We ran r2SCAN+rVV10 on the hafnium niobium telluride Hf$_2$NbTe$_6$ (space group C2/m) and found that its density of states within about 0.4 eV of the Fermi level is 0.463 states/eV per atom.

When a neutral Nb-on-Ba antisite (site 1 of 2) in Ba3NbTi2O9 (space group P-3m1) (30-atom cell) is calculated with MS-PBEl, the density of states within about 0.4 eV of the Fermi level is 0.291 states/eV per atom.

When a Cr atom occupying an Al lattice site in β1-AlCu$_3$ (space group Fm$\bar{3}$m) (1 in 8) is calculated with MS-PBEl, the density of states within about 0.4 eV of the Fermi level is 0.274 states/eV per atom, the spin polarisation near the Fermi level is -0.62 %, the net spin moment of the cell is 3.999 μB and the largest spin moment on one atom is 3.556 μB.

When a neutral missing Co atom (site 2 of 2) in Co-Cu-Al compound Co$_3$CuAl$_4$ (space group P4/mmm) (32-atom cell) is calculated with PBEsol, the density of states within about 0.4 eV of the Fermi level is 0.432 states/eV per atom.

When an As atom occupying a N lattice site in Nb$_2$CN (space group Cmc2$_1$) (1 in 8) is calculated with HSE06, the density of states within about 0.4 eV of the Fermi level is 0.415 states/eV per atom.

We ran HSE06 on Zr4GaSi (space group P4/mcc) and found that its density of states within about 0.4 eV of the Fermi level is 0.613 states/eV per atom.

When a Sb atom occupying an As lattice site (4-fold site) in barium cobalt arsenide BaCo$_6$As$_4$ (space group I4/mmm) (1 in 16) is calculated with r2SCAN+SOC, the density of states within about 0.4 eV of the Fermi level is 0.634 states/eV per atom.

When a P atom occupying a C lattice site (site 2 of 2) in Ti$_8$C$_3$N$_4$ (space group C2/m) (1 in 6) is calculated with HISS, the density of states within about 0.4 eV of the Fermi level is 0.257 states/eV per atom.

When Sc$_6$Ge$_2$PS$_3$ (space group P$\bar{1}$) is calculated with r2SCAN, the density of states within about 0.4 eV of the Fermi level is 0.231 states/eV per atom.

We ran PBEsol on a neutral missing Pd atom (site 1 of 3) in barium magnesium palladium antimonide Ba$_2$MgPd$_4$Sb$_3$ (space group P$\bar{4}$m2) (40-atom cell) and found that its density of states within about 0.4 eV of the Fermi level is 0.474 states/eV per atom.

We ran PBEsol on Te substituting for Br (site 2 of 3) in La4AuBr5 (space group C2/m) (1 in 15) (remark: doubtful: it relaxed to a cell whose proportions differ from the given one's by over 8%) and found that its density of states within about 0.4 eV of the Fermi level is 0.661 states/eV per atom.

When Cd substituting for Fe in MgFeC2O6 (space group R-3) (1 in 4) is calculated with optB88-vdW, the density of states within about 0.4 eV of the Fermi level is 0.239 states/eV per atom, the spin polarisation near the Fermi level is -100 %, the net spin moment of the cell is 12 μB and the largest spin moment on one atom is 3.591 μB.